First-principles data

Q: What does r2SCAN meta-GGA give for LaPdAg [#62]?
A: The plasma energy is 3.4 eV, the root mean square Fermi speed is 0.46 ×10⁶ m/s, the coupling weighted logarithmic mean phonon energy is 9.7 meV, the coupling weighted root mean square phonon energy is 11 meV, the lambda times mean square phonon energy is 35 meV² and the phonon energy below which half of lambda lies is 10 meV.

Q: What does r2SCAN meta-GGA give for Ti2InC MAX phase?
A: The plasma energy is 3.6 eV, the root mean square Fermi speed is 0.52 ×10⁶ m/s, the coupling weighted logarithmic mean phonon energy is 31 meV, the coupling weighted root mean square phonon energy is 40 meV, the lambda times mean square phonon energy is 220 meV² and the phonon energy below which half of lambda lies is 31 meV.

Task: estimate the r2SCAN meta-GGA result for Heusler LuCu2In.
Answer: plasma energy 5.3 eV, root mean square Fermi speed 0.73 ×10⁶ m/s, coupling weighted logarithmic mean phonon energy 11 meV, coupling weighted root mean square phonon energy 13 meV, lambda times mean square phonon energy 56 meV² and phonon energy below which half of lambda lies 11 meV

Task: estimate the r2SCAN meta-GGA result for Mg2Cu [#70].
Answer: plasma energy (a) 6.3 eV, plasma energy (b) 5.6 eV and plasma energy (c) 5.2 eV

Q: What does r2SCAN meta-GGA give for YAuAl3 [#107]?
A: The plasma energy is 4.3 eV, the root mean square Fermi speed is 0.76 ×10⁶ m/s, the states of both spins at Fermi level is 0.24 per eV per atom, the electron phonon coupling lambda is 0.27, the transport electron phonon coupling is 0.28 and the phonon energy below which half of the transport coupling lies is 12 meV.

Q: What does r2SCAN meta-GGA give for Ag3BiSe4 [#121]?
A: The plasma energy is 2.1 eV, the root mean square Fermi speed is 0.33 ×10⁶ m/s, the states of both spins at Fermi level is 0.45 per eV per atom, the electron phonon coupling lambda is 0.55, the transport electron phonon coupling is 0.53 and the phonon energy below which half of the transport coupling lies is 4.5 meV.

Task: estimate the r2SCAN meta-GGA result for BaPd2P4 [#139].
Answer: plasma energy 3.0 eV, root mean square Fermi speed 0.52 ×10⁶ m/s, states of both spins at Fermi level 0.24 per eV per atom, electron phonon coupling lambda 0.38, transport electron phonon coupling 0.41 and phonon energy below which half of the transport coupling lies 12 meV

Q: What does r2SCAN meta-GGA give for La3NiPt2In3 [#189]?
A: The plasma energy is 3.3 eV, the root mean square Fermi speed is 0.30 ×10⁶ m/s, the coupling weighted logarithmic mean phonon energy is 10 meV, the coupling weighted root mean square phonon energy is 12 meV, the lambda times mean square phonon energy is 120 meV² and the phonon energy below which half of lambda lies is 11 meV.

Task: estimate the r2SCAN meta-GGA result for ErNi4B [#191].
Answer: plasma energy (a) 3.0 eV and plasma energy (c) 4.9 eV

Task: estimate the r2SCAN meta-GGA result for V5B6 [#65].
Answer: plasma energy (a) 4.3 eV, plasma energy (b) 4.5 eV and plasma energy (c) 3.7 eV

Q: What does PBEsol+SOC give for C40 tantalum digermanide?
A: The plasma energy is 3.7 eV, the root mean square Fermi speed is 0.45 ×10⁶ m/s, the states of both spins at Fermi level is 0.41 per eV per atom, the electron phonon coupling lambda is 0.51, the transport electron phonon coupling is 0.49 and the phonon energy below which half of the transport coupling lies is 16 meV.

Task: estimate the r2SCAN meta-GGA result for Mg2TiRh5B2 [#127].
Answer: plasma energy 3.6 eV, root mean square Fermi speed 0.55 ×10⁶ m/s, coupling weighted logarithmic mean phonon energy 22 meV, coupling weighted root mean square phonon energy 31 meV, lambda times mean square phonon energy 150 meV² and phonon energy below which half of lambda lies 20 meV